Computed values

With r²SCAN, we obtain for triclinic Bi5SbWO12 (P1) an average distance d_avg from Sb to the 7 nearest atoms of 2.576 Å.